* KLiZnS2 in I-4m2, (100) facet, 5.9 Å film: DFT (PBEsol) mean nearest-neighbor separation 2.439 Å, slab thickness between the outermost nuclei 4.540 Å, shortest nearest-neighbor distance 2.206 Å
* Cs2FI in P4/mbm, (100) facet, 13.1 Å film: DFT (PBEsol) mean nearest-neighbor separation 3.045 Å, slab thickness between the outermost nuclei 11.06 Å, shortest nearest-neighbor distance 2.756 Å
* AgInSn in Amm2, (010) facet, 6.9 Å film: DFT (PBEsol) mean nearest-neighbor separation 2.877 Å, slab thickness between the outermost nuclei 4.967 Å, shortest nearest-neighbor distance 2.826 Å
* BeHg2Zn2Te5 in R3m, (11-20) facet, 4.4 Å film: DFT (PBE) mean nearest-neighbor separation 2.592 Å, slab thickness between the outermost nuclei 3.109 Å, shortest nearest-neighbor distance 2.364 Å